DFT-HSE06 run on self-trapped holes (a peroxide at charge +2) in amorphous In-Ga-Zn oxide (In:Ga:Zn = 3:1:1), on atoms within a few Å of an O site at the top of the valence band, originally bonded to Ga at 1.83 Å, Zn at 2.03 Å, In at 2.10 Å (remark: a learned potential made the glass; not checked against measurements, and a related check on crystals missed; a single hole may be bound too weakly; one site in one model) finished: transition level below conduction band (+2/+1) = 1.44 eV, transition level below conduction band (+1/0) = 1.59 eV, transition level above valence band (+2/+1) = 0.77 eV, transition level above valence band (+1/0) = 0.62 eV
B2GP-PLYP-D3(BJ)//ωB97X-D3(BJ) run on gas-phase dissociative electron attachment e⁻ + TaMeCl → TaCl⁻ + CH3 (remark: not checked against measurements; includes a large, rough spin-orbit shift; a ground state's spin is unsure) finished: thermochemical threshold energy at 0 K = 1.85 eV
rev-vdW-DF2//r2SCAN+rVV10 run on PCl3 adsorbed on OH-terminated amorphous SiO2 (4.1 OH nm⁻²), adsorbed as the whole molecule, 0.69 per square nanometre (remark: the same calculation in r2SCAN+rVV10 missed its lab check; one small patch, and a learned potential made the glass; the surface is metastable, as it has a lower form) finished: adsorption energy (negative if bound) = -0.58 eV
RPBE//r2SCAN+rVV10 run on initially clean RuAl(110) after adsorption of 16.0 S atoms per nm², reaction S(g) → S(surface), cell area 1.00 nm² (remark: r2SCAN+rVV10 missed its lab check; a rebuilt layer, which a real surface needn't reach; r2SCAN+rVV10's magnetism here may be an artefact) finished: mean reaction energy (from zero up to this coverage) = -3.80 eV